First-principles data

According to r2SCAN, Ca7CuPt24O48 in Cmmm has a formation energy of -1.17 eV atom⁻¹. According to r2SCAN, Hf5NiAl3 in P63/mcm has a formation energy of -0.33 eV atom⁻¹. At the r²SCAN+rVV10 level, Na2Zn2Si2O7 in Ama2 shows a formation energy of -2.44 eV atom⁻¹. At the r2SCAN level, MnFe5Al4 in C2/m shows a formation energy of -0.17 eV atom⁻¹. At the r²SCAN+U level, FeSbO4 in I41md shows a formation energy of -1.69 eV atom⁻¹. According to r2SCAN, olivine-type CaYGaO4 has a formation energy of -3.10 eV atom⁻¹. At the r2SCAN level, Ti9In3O2 in C2/m shows a formation energy of -0.97 eV atom⁻¹. According to r2SCAN, epsilon-Ag2V4O11 in C2/m has a formation energy of -2.12 eV atom⁻¹. At the r2SCAN level, Sc2(SeO3)3 in P63/m shows a formation energy of -1.94 eV atom⁻¹. When Sc2(SeO3)3 (amorphous) is measured, the formation enthalpy is -660.91 kcal/mol, or -2.0471 eV/atom (298 K, solution calorimetry). At the r2SCAN level, TaNb2C3 in C2/m shows a formation energy of -0.66 eV atom⁻¹. At the r²SCAN+rVV10 level, In31RhTe16S32 in P1 shows a formation energy of -0.59 eV atom⁻¹. At the r2SCAN level, Sr5Tl3 in I4/mcm shows a formation energy of -0.41 eV atom⁻¹.